DFT results

At the r2SCAN+rVV10 level, tetrakis(dimethylamido)hafnium adsorbed on a full inhibitor layer of pentanenitrile (bound by BuCN → C5H8N* + ½ H2; 2.5 per nm²) on bare ruthenium(0001) (1.57 nm² cell) (remark: not checked against measurements) shows a molecular adsorption energy (negative if bound) of -0.87 eV.
At the r2SCAN+rVV10 level, (cyclopentadienyl)tris(dimethylamido)hafnium adsorbed on a full inhibitor layer of butanethiol (bound by BuSH → C4H9S* + ½ H2; 6.1 per nm²), less one molecule per cell, on bare tungsten(110) (1.48 nm² cell) (remark: not checked against measurements; the reference layer relaxed to a lower form) shows a molecular adsorption energy (negative if bound) of -0.64 eV.
According to optB88-vdW//r2SCAN+rVV10, dimethylbis(methylcyclopentadienyl)hafnium adsorbed on a full inhibitor layer of acetylacetone (enol) (bound by Hacac + OH* → C5H7O2* + H2O; 3.3 per nm²), less one molecule per cell, on amorphous HfO2 surface bearing 6.7 OH groups per nm² (1.19 nm² cell) (remark: not checked against measurements; one patch of a glass that a learned potential made) has a molecular adsorption energy (negative if bound) of -0.95 eV.
According to optB88-vdW//r2SCAN+rVV10, H2 adsorbed on amorphous Al2O3 with 7.2 OH per nm², carrying the product of Mo(MeCp)(CO)2(NO) → Mo(MeCp)(CO)(NO)* + CO (1.11 nm² cell) (remark: not checked against measurements; one patch of a glass that a learned potential made; the slab has a lower form) has a molecular adsorption energy (negative if bound) of -0.15 eV.
At the rev-vdW-DF2//r2SCAN+rVV10 level, (ethylcyclopentadienyl)(pyrrolyl)ruthenium adsorbed on a full inhibitor layer of bis(dimethylamino)dimethylsilane (bound by SiMe2(NMe2)2 → SiC4H12N* + C2H6N*; 1.1 per nm²), less one molecule per cell, on bare TiN(100) (1.78 nm² cell) (remark: not checked against measurements) shows a molecular adsorption energy (negative if bound) of -2.34 eV.
According to HSE06-D3(BJ)//r2SCAN+rVV10, bis(cyclopentadienyl)dihydridomolybdenum adsorbed on a full inhibitor layer of acetic acid (bound by AcOH + OH* → C2H3O2* + H2O; 3.4 per nm²), less one molecule per cell, on amorphous SiO2 with 4.1 OH per nm² (1.45 nm² cell) (remark: not checked against measurements; one patch of a glass that a learned potential made; the slab has a lower form) has a molecular adsorption energy (negative if bound) of -0.69 eV.
At the optB88-vdW//r2SCAN+rVV10 level, MoCl5 adsorbed on a full inhibitor layer of acetic acid (bound by AcOH + OH* → C2H3O2* + H2O; 3.4 per nm²), less one molecule per cell, on W native oxide, modeled as a-WO3 with 4.1 OH/nm² (1.46 nm² cell) (remark: not checked against measurements; one patch of a glass that a learned potential made) shows a molecular adsorption energy (negative if bound) of -1.15 eV.
According to optB88-vdW//r2SCAN+rVV10, (2,4-dimethylpentadienyl)(ethylcyclopentadienyl)ruthenium adsorbed on a full inhibitor layer of acetylacetone (enol) (bound by Hacac → C5H7O2* + ½ H2; 2.7 per nm²) on bare copper(111) (1.48 nm² cell) (remark: not checked against measurements) has a molecular adsorption energy (negative if bound) of -0.81 eV.
According to rev-vdW-DF2//r2SCAN+rVV10, tetrakis(dimethylamido)hafnium adsorbed on a full inhibitor layer of 3-hexyne (bound by hexyne + H* → C6H11*; 2.8 per nm²), less one molecule per cell, on w-CoO(0001) with a bridging OH density of 5.7 × 10¹⁴ cm⁻² (Co native oxide model) (1.40 nm² cell) (remark: not checked against measurements; it binds more strongly between the inhibitors; this method nearly closes the oxide's gap) has a molecular adsorption energy (negative if bound) of -0.79 eV.
According to optB88-vdW//r2SCAN+rVV10, HfCl4 adsorbed on a full inhibitor layer of (dimethylamino)trimethylsilane (bound by SiMe3(NMe2) → SiC3H9* + C2H6N*; 1.1 per nm²) on Mo(110) with a (2×1) overlayer of 0.5 ML O in threefold hollow sites (1.82 nm² cell) (remark: not checked against measurements) has a molecular adsorption energy (negative if bound) of -1.28 eV.
According to r2SCAN+rVV10, tetrakis(dimethylamido)hafnium adsorbed on a full inhibitor layer of acetic acid (bound by AcOH → C2H3O2* + H*; 3.2 per nm²), less one molecule per cell, on bare C54-phase TiSi2(001) (1.57 nm² cell) (remark: not checked against measurements; the slab has a lower form) has a molecular adsorption energy (negative if bound) of -2.31 eV.
According to r2SCAN+rVV10, bis(ethylbenzene)molybdenum adsorbed on amorphous Si2N2O slab bearing NH2 (1.7 nm⁻²), OH (3.4 nm⁻²) and NH (3.4 nm⁻²) (1.18 nm² cell) (remark: not checked against measurements; one patch of a glass that a learned potential made; the slab has a lower form) has a molecular adsorption energy (negative if bound) of -0.97 eV.
According to rev-vdW-DF2//r2SCAN+rVV10, dicarbonyl(cyclopentadienyl)cobalt adsorbed on a full inhibitor layer of (dimethylamino)trimethylsilane (bound by SiMe3(NMe2) → SiC5H14N* + ½ H2; 2.0 per nm²), less one molecule per cell, on bare cobalt(0001) (1.47 nm² cell) (remark: not checked against measurements) has a molecular adsorption energy (negative if bound) of -2.72 eV.
At the r2SCAN+rVV10 level, tricarbonyl(trimethylenemethane)ruthenium adsorbed on a full inhibitor layer of aniline (bound by aniline + OH* → C6H6N* + H2O; 4.3 per nm²), less one molecule per cell, on amorphous InGaZnO4 surface bearing 6.9 OH groups per nm² (1.16 nm² cell) (remark: not checked against measurements; one patch of a glass that a learned potential made; the slab has a lower form) shows a molecular adsorption energy (negative if bound) of -0.69 eV.
According to rev-vdW-DF2//r2SCAN+rVV10, tricarbonyl(2,3-dimethylbutadiene)ruthenium adsorbed on (0001) face of beta-Si3N4 carrying 6.0 silicon-hydrogen bonds and 6.0 NH groups per square nanometre (1.50 nm² cell) (remark: not checked against measurements) has a molecular adsorption energy (negative if bound) of -0.54 eV.
At the r2SCAN+rVV10 level, bis(ethylcyclopentadienyl)ruthenium adsorbed on 2×1 reconstruction of the Si0.5Ge0.5 (100) surface terminated with one hydrogen per dimerized atom (1.22 nm² cell) (remark: not checked against measurements; one random arrangement of the alloy) shows a molecular adsorption energy (negative if bound) of -0.65 eV.